Relaxed structures from a DFT study of Si2H6 adsorbed on Si-terminated MnP-type RhSi(011) (axes b < a < c) precovered with 12.6 Si per nm²

They can include metastable forms and reference structures, such as a clean host or a free molecule. Learned potentials proposed many of the starting structures, and made any amorphous part.

A slab (H6Rh48Si70), relaxed in rev-vdW-DF2 with the first 48 atoms held:
124
Lattice="13.2151 0 0 -5.5688 11.9845 0 0 0 27.5" pbc="T T F"
Si 12.645 1.027 6
Si 5.431 1.414 6
Si 7.949 4.023 6
Si 0.735 4.41 6
Si 3.253 7.019 6
Si 9.255 7.406 6
Si -1.443 10.016 6
Si 4.559 10.403 6
Rh 10.353 0.718 6.726
Rh 1.421 2.201 6.726
Rh 5.657 3.714 6.726
Rh 9.94 5.197 6.726
Rh 0.961 6.71 6.726
Rh 5.244 8.194 6.726
Rh -3.735 9.707 6.726
Rh 0.548 11.19 6.726
Rh 3.475 0.243 6.992
Rh 7.711 1.756 6.992
Rh -1.221 3.239 6.992
Rh 3.015 4.752 6.992
Rh 7.298 6.235 6.992
Rh -1.681 7.748 6.992
Rh 2.602 9.231 6.992
Rh 6.838 10.744 6.992
Si 3.701 2.543 7.718
Si 9.702 2.93 7.718
Si -0.995 5.539 7.718
Si 5.006 5.926 7.718
Si 7.524 8.535 7.718
Si 0.31 8.922 7.718
Si 2.828 11.531 7.718
Si -4.386 11.918 7.718
Si 0.161 2.173 8.795
Si 6.162 2.559 8.795
Si 8.68 5.169 8.795
Si 1.466 5.556 8.795
Si 3.984 8.165 8.795
Si -3.23 8.552 8.795
Si -0.712 11.161 8.795
Si 5.289 11.548 8.795
Rh 6.848 0.35 9.521
Rh 11.084 1.863 9.521
Rh 2.152 3.346 9.521
Rh 6.388 4.859 9.521
Rh -2.544 6.343 9.521
Rh 1.692 7.856 9.521
Rh 5.975 9.339 9.521
Rh -3.004 10.852 9.521
Rh 4.214 1.401 9.787
Rh 8.453 2.929 9.819
Rh -0.473 4.404 9.806
Rh 3.763 5.915 9.822
Rh 8.058 7.402 9.79
Rh -0.949 8.913 9.788
Rh 3.341 10.389 9.769
Rh 7.591 11.933 9.764
Si 9.101 0.704 10.537
Si 1.942 1.083 10.518
Si 4.446 3.688 10.531
Si 10.452 4.09 10.491
Si -0.292 6.721 10.509
Si 5.808 7.052 10.492
Si 8.25 9.717 10.463
Si 1.072 10.066 10.479
Si 4.743 9.387 11.546
Si 5.619 0.394 11.581
Si 11.617 0.8 11.573
Si 0.947 3.389 11.599
Si 9.444 6.373 11.632
Si 2.237 6.764 11.57
Si -2.486 9.753 11.606
Si 6.938 3.808 11.664
Rh 6.765 10.613 12.231
Rh 3.323 0.103 12.386
Rh 7.623 1.556 12.409
Rh -1.369 3.052 12.383
Rh 2.918 4.562 12.448
Rh 7.156 6.119 12.43
Rh -1.779 7.546 12.409
Rh 2.486 9.081 12.366
Rh 4.486 7.061 12.536
Rh 8.733 8.558 12.527
Rh -0.227 10.056 12.458
Rh 0.684 1.125 12.64
Rh 4.984 2.586 12.62
Rh 9.205 4.066 12.56
Rh 0.263 5.561 12.576
Rh 4.099 11.542 12.639
Si 2.656 2.348 13.35
Si 5.225 4.846 13.336
Si -2.052 5.328 13.344
Si 0.545 7.922 13.295
Si 6.394 8.403 13.258
Si -4.159 10.846 13.284
Si 1.703 11.286 13.252
Si 9.971 1.825 13.366
Si -0.517 2.227 14.421
Si 1.875 5.55 14.376
Si 5.595 10.428 14.389
Si 3.079 7.707 14.474
Si 6.482 1.436 14.553
Si -1.936 11.222 14.639
Si 3.253 10.072 14.743
Si 7.636 6.775 14.849
Si 7.369 11.9 14.847
Si 9.038 4.87 14.871
Si -1.996 7.743 14.876
Si 4.127 1.509 15.023
Si 8.533 2.578 15.034
Si -0.192 4.503 14.973
Si 5.232 6.506 14.988
Si 9.055 8.619 14.994
Si -0.325 9.508 15.018
Si 1.374 11.164 15.794
Si -2.118 5.587 15.912
Si -3.991 10.78 15.88
H 3.414 4.547 16.363
H 1.357 2.023 17.171
H 5.294 3.566 17.549
Si 3.851 3.942 17.665
H 3.231 0.811 18.135
Si 2.474 2.099 18.165
H 3.723 5.004 18.714
H 1.873 2.259 19.526

A slab (H6Rh48Si70), relaxed in rev-vdW-DF2 with the first 48 atoms held:
124
Lattice="13.2151 0 0 -5.5688 11.9845 0 0 0 27.5" pbc="T T F"
Si 12.645 1.027 6
Si 5.431 1.414 6
Si 7.949 4.023 6
Si 0.735 4.41 6
Si 3.253 7.019 6
Si 9.255 7.406 6
Si -1.443 10.016 6
Si 4.559 10.403 6
Rh 10.353 0.718 6.726
Rh 1.421 2.201 6.726
Rh 5.657 3.714 6.726
Rh 9.94 5.197 6.726
Rh 0.961 6.71 6.726
Rh 5.244 8.194 6.726
Rh -3.735 9.707 6.726
Rh 0.548 11.19 6.726
Rh 3.475 0.243 6.992
Rh 7.711 1.756 6.992
Rh -1.221 3.239 6.992
Rh 3.015 4.752 6.992
Rh 7.298 6.235 6.992
Rh -1.681 7.748 6.992
Rh 2.602 9.231 6.992
Rh 6.838 10.744 6.992
Si 3.701 2.543 7.718
Si 9.702 2.93 7.718
Si -0.995 5.539 7.718
Si 5.006 5.926 7.718
Si 7.524 8.535 7.718
Si 0.31 8.922 7.718
Si 2.828 11.531 7.718
Si -4.386 11.918 7.718
Si 0.161 2.173 8.795
Si 6.162 2.559 8.795
Si 8.68 5.169 8.795
Si 1.466 5.556 8.795
Si 3.984 8.165 8.795
Si -3.23 8.552 8.795
Si -0.712 11.161 8.795
Si 5.289 11.548 8.795
Rh 6.848 0.35 9.521
Rh 11.084 1.863 9.521
Rh 2.152 3.346 9.521
Rh 6.388 4.859 9.521
Rh -2.544 6.343 9.521
Rh 1.692 7.856 9.521
Rh 5.975 9.339 9.521
Rh -3.004 10.852 9.521
Rh 4.213 1.399 9.786
Rh 8.452 2.929 9.815
Rh -0.473 4.404 9.802
Rh 3.762 5.915 9.815
Rh 8.056 7.4 9.789
Rh -0.949 8.911 9.787
Rh 3.342 10.389 9.767
Rh 7.59 11.932 9.759
Si 9.101 0.705 10.536
Si 1.939 1.082 10.519
Si 4.447 3.688 10.528
Si 10.451 4.092 10.487
Si -0.29 6.717 10.517
Si 5.805 7.051 10.501
Si 8.25 9.716 10.462
Si 1.071 10.065 10.477
Si 4.742 9.379 11.546
Si 5.616 0.39 11.581
Si 11.617 0.798 11.57
Si 0.942 3.387 11.599
Si 9.44 6.373 11.631
Si 2.236 6.762 11.572
Si -2.487 9.749 11.605
Si 6.936 3.808 11.665
Rh 6.766 10.611 12.222
Rh 3.319 0.099 12.384
Rh 7.622 1.555 12.405
Rh -1.371 3.057 12.367
Rh 2.914 4.55 12.426
Rh 7.153 6.116 12.444
Rh -1.78 7.544 12.408
Rh 2.484 9.085 12.353
Rh 4.482 7.056 12.544
Rh 8.732 8.556 12.526
Rh -0.23 10.052 12.456
Rh 0.679 1.125 12.638
Rh 4.981 2.583 12.617
Rh 9.201 4.064 12.554
Rh 0.271 5.564 12.593
Rh 4.099 11.543 12.635
Si 1.7 11.287 13.245
Si 2.658 2.341 13.349
Si 5.212 4.843 13.34
Si -2.057 5.328 13.336
Si 0.551 7.919 13.302
Si 6.391 8.398 13.26
Si -4.16 10.844 13.28
Si 9.974 1.825 13.371
Si -0.562 2.211 14.418
Si 1.907 5.495 14.402
Si 5.589 10.416 14.374
Si 3.061 7.696 14.467
Si 6.47 1.433 14.55
Si -1.94 11.241 14.644
Si 3.242 10.059 14.724
Si 7.36 11.888 14.824
Si 9.017 4.88 14.858
Si 7.601 6.779 14.875
Si -2.002 7.742 14.875
Si 8.518 2.585 15.015
Si -0.209 4.487 14.953
Si 5.185 6.469 15.028
Si 9.044 8.613 14.998
Si -0.337 9.515 15.014
Si 4.116 1.535 15.058
Si 1.377 11.159 15.79
Si -2.13 5.58 15.896
Si -4.003 10.781 15.876
H 10.161 0.476 16.77
H 6.444 9.187 17.224
H 4.087 8.974 17.765
Si 10.693 0.003 18.085
Si 5.363 9.651 18.151
H 12.019 0.655 18.32
H 9.748 0.439 19.159
H 5.724 9.229 19.539

A slab (H6Rh48Si70), relaxed in rev-vdW-DF2 with the first 48 atoms held:
124
Lattice="13.2151 0 0 -5.5688 11.9845 0 0 0 27.5" pbc="T T F"
Si 12.645 1.027 6
Si 5.431 1.414 6
Si 7.949 4.023 6
Si 0.735 4.41 6
Si 3.253 7.019 6
Si 9.255 7.406 6
Si -1.443 10.016 6
Si 4.559 10.403 6
Rh 10.353 0.718 6.726
Rh 1.421 2.201 6.726
Rh 5.657 3.714 6.726
Rh 9.94 5.197 6.726
Rh 0.961 6.71 6.726
Rh 5.244 8.194 6.726
Rh -3.735 9.707 6.726
Rh 0.548 11.19 6.726
Rh 3.475 0.243 6.992
Rh 7.711 1.756 6.992
Rh -1.221 3.239 6.992
Rh 3.015 4.752 6.992
Rh 7.298 6.235 6.992
Rh -1.681 7.748 6.992
Rh 2.602 9.231 6.992
Rh 6.838 10.744 6.992
Si 3.701 2.543 7.718
Si 9.702 2.93 7.718
Si -0.995 5.539 7.718
Si 5.006 5.926 7.718
Si 7.524 8.535 7.718
Si 0.31 8.922 7.718
Si 2.828 11.531 7.718
Si -4.386 11.918 7.718
Si 0.161 2.173 8.795
Si 6.162 2.559 8.795
Si 8.68 5.169 8.795
Si 1.466 5.556 8.795
Si 3.984 8.165 8.795
Si -3.23 8.552 8.795
Si -0.712 11.161 8.795
Si 5.289 11.548 8.795
Rh 6.848 0.35 9.521
Rh 11.084 1.863 9.521
Rh 2.152 3.346 9.521
Rh 6.388 4.859 9.521
Rh -2.544 6.343 9.521
Rh 1.692 7.856 9.521
Rh 5.975 9.339 9.521
Rh -3.004 10.852 9.521
Rh 4.214 1.401 9.787
Rh 8.453 2.929 9.819
Rh -0.473 4.404 9.806
Rh 3.763 5.915 9.822
Rh 8.058 7.402 9.79
Rh -0.949 8.913 9.788
Rh 3.341 10.389 9.769
Rh 7.591 11.933 9.764
Si 9.101 0.704 10.537
Si 1.942 1.083 10.519
Si 4.446 3.688 10.532
Si 10.452 4.09 10.491
Si -0.292 6.721 10.508
Si 5.808 7.052 10.492
Si 8.25 9.718 10.463
Si 1.072 10.066 10.479
Si 4.743 9.388 11.546
Si 5.619 0.394 11.581
Si 11.617 0.8 11.573
Si 0.947 3.389 11.599
Si 9.444 6.373 11.631
Si 2.237 6.764 11.569
Si -2.486 9.753 11.606
Si 6.938 3.808 11.664
Rh 6.765 10.613 12.232
Rh 3.323 0.103 12.387
Rh 7.623 1.556 12.409
Rh -1.369 3.052 12.381
Rh 2.918 4.563 12.448
Rh 7.155 6.119 12.43
Rh -1.779 7.547 12.409
Rh 2.486 9.081 12.366
Rh 4.486 7.062 12.536
Rh 8.733 8.559 12.527
Rh -0.227 10.056 12.458
Rh 0.684 1.126 12.64
Rh 4.984 2.586 12.621
Rh 9.205 4.066 12.56
Rh 0.263 5.561 12.576
Rh 4.099 11.542 12.64
Si 5.225 4.846 13.336
Si -2.052 5.328 13.344
Si 0.544 7.922 13.295
Si 6.394 8.403 13.258
Si -4.158 10.847 13.284
Si 1.703 11.286 13.252
Si 9.972 1.825 13.366
Si 2.656 2.349 13.351
Si -0.521 2.227 14.421
Si 1.874 5.551 14.375
Si 5.595 10.428 14.39
Si 3.079 7.707 14.474
Si 6.482 1.437 14.553
Si -1.936 11.224 14.64
Si 3.253 10.072 14.744
Si 7.637 6.778 14.85
Si 7.368 11.901 14.846
Si 9.038 4.872 14.87
Si -1.995 7.744 14.876
Si 4.126 1.511 15.027
Si 8.532 2.58 15.033
Si -0.192 4.503 14.972
Si 5.233 6.508 14.987
Si 9.057 8.62 14.993
Si -0.325 9.51 15.018
Si 1.375 11.166 15.794
Si -2.118 5.588 15.911
Si -3.992 10.782 15.881
H 3.418 4.568 16.358
H 1.327 2.061 17.122
H 5.266 3.567 17.578
Si 3.826 3.96 17.668
H 3.163 0.839 18.143
Si 2.418 2.134 18.144
H 3.691 5.025 18.713
H 1.782 2.31 19.487

A slab (H6Rh48Si70), relaxed in rev-vdW-DF2 with the first 48 atoms held:
124
Lattice="13.2151 0 0 -5.5688 11.9845 0 0 0 27.5" pbc="T T F"
Si 12.645 1.027 6
Si 5.431 1.414 6
Si 7.949 4.023 6
Si 0.735 4.41 6
Si 3.253 7.019 6
Si 9.255 7.406 6
Si -1.443 10.016 6
Si 4.559 10.403 6
Rh 10.353 0.718 6.726
Rh 1.421 2.201 6.726
Rh 5.657 3.714 6.726
Rh 9.94 5.197 6.726
Rh 0.961 6.71 6.726
Rh 5.244 8.194 6.726
Rh -3.735 9.707 6.726
Rh 0.548 11.19 6.726
Rh 3.475 0.243 6.992
Rh 7.711 1.756 6.992
Rh -1.221 3.239 6.992
Rh 3.015 4.752 6.992
Rh 7.298 6.235 6.992
Rh -1.681 7.748 6.992
Rh 2.602 9.231 6.992
Rh 6.838 10.744 6.992
Si 3.701 2.543 7.718
Si 9.702 2.93 7.718
Si -0.995 5.539 7.718
Si 5.006 5.926 7.718
Si 7.524 8.535 7.718
Si 0.31 8.922 7.718
Si 2.828 11.531 7.718
Si -4.386 11.918 7.718
Si 0.161 2.173 8.795
Si 6.162 2.559 8.795
Si 8.68 5.169 8.795
Si 1.466 5.556 8.795
Si 3.984 8.165 8.795
Si -3.23 8.552 8.795
Si -0.712 11.161 8.795
Si 5.289 11.548 8.795
Rh 6.848 0.35 9.521
Rh 11.084 1.863 9.521
Rh 2.152 3.346 9.521
Rh 6.388 4.859 9.521
Rh -2.544 6.343 9.521
Rh 1.692 7.856 9.521
Rh 5.975 9.339 9.521
Rh -3.004 10.852 9.521
Rh 4.213 1.399 9.786
Rh 8.452 2.929 9.815
Rh -0.474 4.404 9.802
Rh 3.762 5.915 9.815
Rh 8.056 7.4 9.789
Rh -0.949 8.911 9.787
Rh 3.342 10.389 9.767
Rh 7.59 11.932 9.759
Si 9.1 0.705 10.536
Si 1.939 1.081 10.519
Si 4.447 3.688 10.527
Si 10.451 4.092 10.487
Si -0.29 6.717 10.517
Si 5.805 7.051 10.501
Si 8.25 9.716 10.462
Si 1.071 10.065 10.477
Si 4.742 9.379 11.546
Si 5.615 0.389 11.581
Si 11.617 0.797 11.57
Si 0.942 3.386 11.599
Si 9.439 6.373 11.631
Si 2.235 6.761 11.572
Si -2.487 9.749 11.605
Si 6.935 3.808 11.665
Rh 6.766 10.61 12.223
Rh 3.318 0.098 12.385
Rh 7.622 1.555 12.405
Rh -1.371 3.057 12.366
Rh 2.914 4.549 12.426
Rh 7.152 6.116 12.445
Rh -1.78 7.544 12.407
Rh 2.483 9.084 12.352
Rh 4.481 7.056 12.544
Rh 8.732 8.557 12.526
Rh -0.231 10.051 12.455
Rh 0.679 1.125 12.639
Rh 4.981 2.583 12.616
Rh 9.201 4.064 12.554
Rh 0.27 5.564 12.592
Rh 4.099 11.543 12.635
Si 1.7 11.286 13.244
Si 2.658 2.341 13.35
Si 5.211 4.842 13.34
Si -2.058 5.328 13.335
Si 0.551 7.918 13.301
Si 6.391 8.396 13.261
Si -4.16 10.844 13.281
Si 9.975 1.824 13.371
Si -0.567 2.209 14.418
Si 1.904 5.493 14.402
Si 5.587 10.414 14.375
Si 6.467 1.431 14.549
Si 3.059 7.693 14.467
Si -1.942 11.239 14.646
Si 3.24 10.055 14.722
Si 7.358 11.886 14.825
Si 9.013 4.881 14.857
Si 7.597 6.78 14.877
Si -2.006 7.741 14.874
Si 8.514 2.586 15.009
Si -0.213 4.485 14.951
Si 5.182 6.467 15.03
Si 9.04 8.613 14.998
Si -0.34 9.513 15.013
Si 4.113 1.534 15.058
Si 1.375 11.156 15.788
Si -2.134 5.578 15.895
Si -4.006 10.78 15.879
H 10.139 0.469 16.729
H 6.43 9.209 17.25
H 4.067 8.957 17.737
Si 10.611 0.006 18.071
Si 5.321 9.658 18.15
H 11.913 0.681 18.369
H 9.606 0.425 19.093
H 5.658 9.248 19.548

A slab (H6Rh48Si70), relaxed in rev-vdW-DF2 with the first 48 atoms held:
124
Lattice="13.2151 0 0 -5.5688 11.9845 0 0 0 27.5" pbc="T T F"
Si 12.645 1.027 6
Si 5.431 1.414 6
Si 7.949 4.023 6
Si 0.735 4.41 6
Si 3.253 7.019 6
Si 9.255 7.406 6
Si -1.443 10.016 6
Si 4.559 10.403 6
Rh 10.353 0.718 6.726
Rh 1.421 2.201 6.726
Rh 5.657 3.714 6.726
Rh 9.94 5.197 6.726
Rh 0.961 6.71 6.726
Rh 5.244 8.194 6.726
Rh -3.735 9.707 6.726
Rh 0.548 11.19 6.726
Rh 3.475 0.243 6.992
Rh 7.711 1.756 6.992
Rh -1.221 3.239 6.992
Rh 3.015 4.752 6.992
Rh 7.298 6.235 6.992
Rh -1.681 7.748 6.992
Rh 2.602 9.231 6.992
Rh 6.838 10.744 6.992
Si 3.701 2.543 7.718
Si 9.702 2.93 7.718
Si -0.995 5.539 7.718
Si 5.006 5.926 7.718
Si 7.524 8.535 7.718
Si 0.31 8.922 7.718
Si 2.828 11.531 7.718
Si -4.386 11.918 7.718
Si 0.161 2.173 8.795
Si 6.162 2.559 8.795
Si 8.68 5.169 8.795
Si 1.466 5.556 8.795
Si 3.984 8.165 8.795
Si -3.23 8.552 8.795
Si -0.712 11.161 8.795
Si 5.289 11.548 8.795
Rh 6.848 0.35 9.521
Rh 11.084 1.863 9.521
Rh 2.152 3.346 9.521
Rh 6.388 4.859 9.521
Rh -2.544 6.343 9.521
Rh 1.692 7.856 9.521
Rh 5.975 9.339 9.521
Rh -3.004 10.852 9.521
Rh 4.213 1.4 9.786
Rh 8.452 2.929 9.815
Rh -0.474 4.404 9.802
Rh 3.763 5.916 9.814
Rh 8.056 7.4 9.79
Rh -0.949 8.912 9.786
Rh 3.344 10.39 9.767
Rh 7.59 11.931 9.762
Si 9.101 0.705 10.536
Si 1.94 1.081 10.517
Si 4.447 3.689 10.527
Si 10.451 4.091 10.488
Si -0.289 6.717 10.515
Si 5.805 7.052 10.502
Si 8.249 9.716 10.466
Si 1.073 10.065 10.475
Si 4.744 9.379 11.546
Si 5.615 0.389 11.58
Si 11.616 0.797 11.571
Si 0.941 3.385 11.598
Si 9.438 6.373 11.631
Si 2.236 6.762 11.572
Si -2.488 9.749 11.605
Si 6.935 3.808 11.664
Rh 6.765 10.613 12.234
Rh 3.318 0.097 12.382
Rh 7.622 1.555 12.402
Rh -1.371 3.056 12.371
Rh 2.914 4.548 12.421
Rh 7.152 6.115 12.446
Rh -1.781 7.543 12.404
Rh 2.484 9.085 12.352
Rh 4.483 7.058 12.546
Rh 8.731 8.556 12.529
Rh -0.229 10.052 12.452
Rh 0.679 1.124 12.635
Rh 4.98 2.581 12.615
Rh 9.2 4.064 12.556
Rh 0.272 5.564 12.59
Rh 4.098 11.542 12.633
Si 1.701 11.287 13.244
Si 2.658 2.34 13.349
Si 5.21 4.841 13.34
Si -2.057 5.328 13.334
Si 0.552 7.917 13.3
Si 6.39 8.397 13.262
Si -4.161 10.845 13.284
Si 9.971 1.822 13.368
Si -0.551 2.21 14.417
Si 1.909 5.492 14.399
Si 5.584 10.412 14.387
Si 6.465 1.438 14.544
Si 3.057 7.694 14.466
Si -1.944 11.247 14.646
Si 3.239 10.058 14.731
Si 7.354 11.886 14.831
Si -0.209 4.486 14.947
Si 9.018 4.881 14.86
Si 7.602 6.78 14.875
Si -2.004 7.742 14.867
Si 8.517 2.585 15.017
Si 5.185 6.467 15.027
Si 9.045 8.614 15.003
Si -0.341 9.521 15
Si 4.113 1.541 15.065
Si 1.369 11.164 15.785
Si -2.126 5.581 15.895
Si -4.004 10.785 15.875
H 0.739 7.048 16.912
H -1.213 10.281 17.955
Si 0.791 7.778 18.216
H -2.387 8.166 18.161
H 1.952 8.72 18.179
Si -1.205 8.951 18.637
H 1.023 6.775 19.3
H -1.348 9.176 20.108
